| compound | case | theory | remark | electronic contribution to the reaction energy [eV] | Gibbs free energy change at 200 °C for gaseous reactants and products each at 1 bar [eV] | Gibbs free energy change at 300 °C for gaseous reactants and products each at 1 bar [eV] | Gibbs free energy change at 400 °C for gaseous reactants and products each at 1 bar [eV] |
|---|---|---|---|---|---|---|---|
| reaction CoCp(CO)2(g) + 2/3 Si3H8(g) → CoSi2(s) + 5/2 C2H2(g) + 2 CO(g) + 8/3 H2(g) | - | optB88-vdW//rev-vdW-DF2 | this method missed its lab check, putting depositions too far uphill | 5.17 | 1.25 | 0.53 | -0.20 |
| reaction Ru(cymene)(chd)(g) + 16 NH3(g) → Ru(s) + 16 HCN(g) + 27 H2(g) | chd: 1,3-cyclohexadiene, cymene: p-cymene | optB88-vdW//rev-vdW-DF2 | this method missed its lab check, putting depositions too far uphill | 33.72 | 10.64 | 7.14 | 3.57 |
| the reaction Rh(CH2CHCH2)3(g) + 51/4 O2(g) → Rh(s) + 9 CO2(g) + 15/2 H2O(g) | - | RPBE//rev-vdW-DF2 | this method missed its lab check, putting depositions too far uphill | -53.53 | -54.73 | -55.06 | -55.39 |
| reaction MoO2Br2(g) + 2 NH3(g) → Mo(s) + N2(g) + 2 HBr(g) + 2 H2O(g) | - | r2SCAN+rVV10//rev-vdW-DF2 | this method missed its lab check, putting depositions too far uphill | 2.45 | 0.94 | 0.67 | 0.41 |
| reaction Ir(acac)(CO)2(g) + 3/2 O2(g) → Ir(s) + 7 CO(g) + 7/2 H2(g) | acac: acetylacetonate | optB88-vdW//rev-vdW-DF2 | this method missed its lab check, putting depositions too far uphill | 1.95 | -4.57 | -5.70 | -6.84 |
| reaction 1/2 [RuF5]2(g) + 9/2 SiH3Cl(g) → RuSi(s) + 5/4 SiF4(g) + 9/4 SiCl2(g) + 27/4 H2(g) | - | RPBE//rev-vdW-DF2 | this method missed its lab check, putting depositions too far uphill | -7.66 | -10.87 | -11.47 | -12.08 |
| reaction MoF$_{5}$(g) + 13/2 SiH$_{2}$Cl$_{2}$(g) → MoSi$_{2}$(s) + 13/4 SiCl$_{4}$(g) + 5/4 SiF$_{4}$(g) + 13/2 H$_{2}$(g), per MoF$_{5}$ consumed | - | rev-vdW-DF2 | this method missed its lab check, putting depositions too far uphill | -7.55 | -8.58 | -8.74 | -8.92 |
| the reaction Ni(CH2CHCH2)Cp(g) + 6 SiH2I2(g) → NiSi2(s) + CpH(g) + 4 SiHI3(g) + CH3CHCH2(g) + 3 H2(g) | - | optB88-vdW//rev-vdW-DF2 | this method missed its lab check, putting depositions too far uphill | -2.21 | -3.05 | -3.23 | -3.42 |
| reaction 1/2 Ni2Si(s) + Si2Cl6(g) → NiSi(s) + 3/2 SiCl4(g) | - | r2SCAN+rVV10//rev-vdW-DF2 | not checked against measurements | -0.32 | -0.58 | -0.62 | -0.66 |
| reaction 6 Al(CH3CH(CH2)CH3)3(g) + 1/2 [ScBr3]2(g) → Al3Sc(s) + 3 Al(CH3CH(CH2)CH3)2Br(g) + 12 CH3C(CH2)CH3(g) + 6 H2(g) | - | optB88-vdW//rev-vdW-DF2 | this method missed its lab check, putting depositions too far uphill | 8.71 | -3.23 | -5.36 | -7.49 |
| W(CH$_{3}$)$_{6}$(g) + 2 SiH$_{4}$(g) → WSi$_{2}$(s) + 4 H$_{2}$(g) + 6 CH$_{3}$(g) | - | rev-vdW-DF2 | this method missed its lab check, putting depositions too far uphill | 6.17 | 0.86 | -0.10 | -1.06 |
| reaction 2 Co(CO)4(g) + 1/2 Si2Cl6(g) + 3/2 H2(g) → Co2Si(s) + 8 CO(g) + 3 HCl(g) | - | rev-vdW-DF2 | this method missed its lab check, putting depositions too far uphill | 5.56 | 0.69 | -0.24 | -1.16 |
| reaction TaCl5(g) + 9/2 SiH3N(CH3)2(g) → TaSi2(s) + 9/2 CH3NCH2(g) + 5/2 SiCl2(g) + 9 H2(g) | - | RPBE//rev-vdW-DF2 | this method missed its lab check, putting depositions too far uphill | 7.53 | -0.06 | -1.40 | -2.75 |
| reaction CoH(PF3)4(g) + 1/2 Si2H6(g) → CoSi(s) + 4 PF3(g) + 2 H2(g) | - | RPBE//rev-vdW-DF2 | this method missed its lab check, putting depositions too far uphill | 0.27 | -3.13 | -3.76 | -4.39 |
| reaction 14 Al(CH3)2Cl(g) + TiF4(g) → Al3Ti(s) + 7 Al(CH3)Cl2(g) + 4 AlF(g) + 21 CH3(g) | - | RPBE//rev-vdW-DF2 | this method missed its lab check, putting depositions too far uphill | 40.70 | 28.17 | 25.98 | 23.80 |
| reaction 3 Ir(CH2CHCH2)3(g) + 5/2 Si2H6(g) → Ir3Si5(s) + 9 CH3CHCH2(g) + 3 H2(g) | - | optB88-vdW//rev-vdW-DF2 | this method missed its lab check, putting depositions too far uphill | -12.35 | -16.80 | -17.79 | -18.77 |